formula; symmetry; case; functional; remark; result
clean (001) face of HfO2 in the monoclinic phase; -; "surface Hf atom (bonded to 5 O, and to O and C of the adsorbate; 0.8 Å below the adsorbate-free surface's top heavy atom) beside intact adsorbed CO2, adsorbate coverage of 0.95 per nm²"; r2SCAN on r2SCAN+rVV10 geometries; the surface is metastable, as it has a lower form; "Bader effective charge of hafnium in the ground state 2.57 e; Bader charge of Hf with the core hole (hole charge included) 2.71 e"
α-Al2O3(1-102) after fluorination, carrying 8.2 terminal and 8.2 bridging F atoms per nm²; -; "Hf atom (in Cl3Hf; bonded to 3 Cl, and to 2 F of the surface) of reacted HfCl4 (split into Cl3Hf (on F) and Cl (on Al)), adsorbate coverage of 0.82 per nm²"; r2SCAN on r2SCAN+rVV10 geometries; "the surface is metastable, as it has a lower form; other products may be lower"; "Bader effective charge of hafnium in the ground state 2.44 e; Bader charge of Hf with the core hole (hole charge included) 2.50 e; Bader electron gain ΔN of the adsorbate in response to core ionization (overestimates the transferred charge) 0.15"
ordered Hf0.5Zr0.5O2; No. 7; W substitutional on Hf next to an Al substitutional on Zr (WHf–AlZr), +1 charge state, polar o-phase, Hf and Zr ordered on alternate (001) planes; r²SCAN; -; "q_Bader(Hf) for one atom 3.1 Å from the defect center 2.66 e; q_Bader(Zr) for one atom 3.1 Å from the defect center 2.68 e; q_Bader(O) for one atom 3.2 Å from the defect center -1.29 e; q_Bader(O) for one atom 3.3 Å from the defect center -1.39 e; q_Bader(O) for one atom 3.7 Å from the defect center -1.41 e; q_Bader(O) for one atom 3.8 Å from the defect center -1.23 e"
(-111)-oriented monoclinic ZrO2 after surface hydroxylation (4.5 × 10¹⁴ OH/cm² in bridging sites); -; "Hf atom (in C16H41HfN4; bonded to 4 N, and to O of the surface) of reacted Hf(NEt2)4 (turned into C16H41HfN4 (with H from the slab, on O)), adsorbate coverage of 0.56 per nm²"; r2SCAN on r2SCAN+rVV10 geometries; other products may be lower; "Bader effective charge of hafnium in the ground state 2.40 e; Bader charge of Hf with the core hole (hole charge included) 2.40 e; Bader electron gain ΔN of the adsorbate in response to core ionization (overestimates the transferred charge) 0.14"
Hf on Ni's site in amorphous Ni50Zr50; -; mean over sites; r²SCAN; a learned potential made the glass; "QTAIM charge of Hf 0.12 e; volume enclosed by the zero-flux surfaces around Hf 20.6 Å3; magnetic moment per Hf atom 0 μB; nearest-neighbor distance of Hf 2.62 Å"